| Crystal | Symmetry | Case | Theory | Result |
|---|---|---|---|---|
| titanium disulfide (TiS2) | C2/m, #12 | - | r2SCAN+rVV10 | shear modulus 18 GPa; Young's modulus 44 GPa |
| Sc2SbSe | P63/mmc, #194 | - | r²SCAN | volume 23 Å³/atom |
| MgBeSi2P4 | I-4, #82 | - | HSE06 | calculated band gap 2.0 eV |
| Lu2UO6 | P-3m1, #164 | - | r²SCAN | bulk modulus 186 GPa |
| C12As4N12BrF31 | P1 | (10-1) surface | r2SCAN+rVV10 | surface energy 0.1 J/m2 |
| GaN | Pm-3n | (221) surface | r²SCAN | surface energy 1.3 J/m2 |
| K3Sc3Po2Se4 | C2/m, #12 | - | r²SCAN | energy of formation -1.6 eV/atom |
| Mg2MoO5 | C2/m, #12 | - | HSE06 | calculated band gap 4.3 eV |
| Y2Mn3Te3O18 | P321, #150 | - | r2SCAN+rVV10 | density 5.24 g/cm³; energy above competing phases 14 meV/atom; cohesive energy 5.00 eV/atom |
| ZrFeP | P-62m, #189 | (11-21) face | RPBE | adsorption energy of whole N2 in RPBE -0.54 eV |
| GdBi31O16Se32 | P4mm | - | r2SCAN+rVV10 | volume 24 Å³/atom |
| TiGeO3 | R-3, #148 | - | r²SCAN | energy of formation -2.4 eV/atom |
| CsInSe | Cmcm, #63 | - | r²SCAN | shear modulus 7 GPa; Young's modulus 19 GPa |
| Sr2ScAsO6 | Fm-3m, #225 | ion: H, by: interstitial, directions: 3 | a learned potential (on structures that it relaxed and DFT didn't) | migration barrier for interstitial H in all three directions, by a learned potential 0.57 eV |
| CuIr8O18 | P2/m | - | r²SCAN | volume 12 Å³/atom |
| Cu11Au7Si2 | C2, #5 | (001) face | r²SCAN | surface energy 1.2 J/m2 |